First-principles data

crystal  case  method  remark  result
gas-phase reaction LaCp3(AsH3) → LaCp3 + AsH3  -  ωB97M(2)//PBE0-D3(BJ)  not checked against measurements  bond dissociation enthalpy at 298 K 44.8 kJ/mol
complex formation step C3H4N2 + [Au(H2O)4]³⁺ ⇌ [Au(C3H4N2)(H2O)3]³⁺ + H2O in aqueous medium  ligand, in any protonation state: pyrazole  ωB97M-V/C-PCM//B3LYP-D4 with no outer waters  the same calculation in ωB97M-V/SMD missed its lab check  log10 of the binding constant at 25 °C 21.6
H_i defect in amorphous In-Ga-Zn oxide, cation ratio In:Ga:Zn = 5:1:6  162-atom sample no. 1  HISS  a learned potential made the glass; the activation energy is too high, to judge by measurements; the highest saddle's energy is only estimated  long-range migration barrier from the deepest site (charge +1) 1.22 eV
dissociation of C6H9NO6 into H⁺ and C6H8NO6⁻ in aqueous solution  ligand, in any protonation state: nitrilotriacetate  LC-ωPBE-D3(BJ)/SMD//B3LYP-D4 with no outer waters and a literature proton hydration energy  the same calculation in ωB97M-V/SMD missed its lab check; the method's mean absolute error on like measurements is 3.8 log units  pKa at 25 °C 3.7